Within PBEsol, orthorhombic SrCaHf2O6 in Pmc21, #26 is found to have a ΔE_f of -3.4 eV per atom.

orthorhombic HgZn2S3 in Imm2, #44 was studied in LDA, where its theoretical energy band gap equals 0.9 eV.

Within r2SCAN, monoclinic KAgO2 in C2/c, #15 (+1% biaxial strain parallel to (001)) is found to have a static dielectric constant κ of 6.

Within PBEsol+DMFT, cubic Co3PdC in Pm-3m, #221 is found to have a largest persistent d-electron local moment in the paramagnet of 0.784 Bohr magnetons, a maximum instantaneous local moment of a d shell of 1.602 Bohr magnetons and a ratio of the quasiparticle effective mass to the band mass of 2.490.

Within MVS, trigonal Pb6SSe4Te in P3m1, #156 (remark: doubtful) is found to have an average electron effective mass of 0.19 m_0.

Within PBEsol, Ca2RuZnO6 in I4/m is found to have a magnetic moment per atom of 0.2 μ_B/atom.

BaAg2Cl8 in I422 was studied in r2SCAN, where its ΔE_f equals -1.1 eV per atom.

Within r2SCAN, rhombohedral Be3MgSeTe3 in R3m, #160 is found to have a theoretical energy band gap of 2.0 eV.

Within AM05, tetragonal TaCo2B2 in I4/mmm, #139 is found to have a DOS within ~0.2 eV of E_F of 0.602 states/eV per atom.

tetragonal TaNb2P3 in I41md, #109 was studied in MACE-MPA-0 (machine-learned potential), where its ΔE_f equals -0.9 eV per atom.

Within r2SCAN, tetragonal BaTiN2 in P4/nmm, #129 is found to have a unit-cell parameter a of 3.985 Å, a c of 8.040 Å, a mass per unit volume of 5.546 g cm⁻³ and a mean nearest-neighbour distance of 2.136 Å.

double perovskite strontium aluminum tantalate in Fm-3m, #225 (at p = 5 GPa) was studied in r2SCAN, where its atomic volume equals 12 Å^3/atom.

Within WC, CoPdPt2N in P4/mmm (on the lattice of CoPdNi2N) is found to have a magnetic moment per atom of 0.4 μ_B/atom.

Within PET-OMat-S (machine-learned potential), Ta2W4Ru in R-3m is found to have an atomic volume of 16 Å^3/atom.

monoclinic CsRb2AuC4N4 in Cc, #9 was studied in HISS+SOC (remark: doubtful: the cell isn't fully relaxed), where its theoretical energy band gap equals 5.8 eV.

tetragonal Ca3W2N6 in I4/mmm, #139 (-3.6% biaxial strain parallel to (001)) was studied in PBEsol, where its DOS within ~0.4 eV of E_F equals 0.106 states/eV per atom, its strain energy equals 38.87 meV atom⁻¹ and its mean biaxial stress (tension positive) equals -13.04 GPa.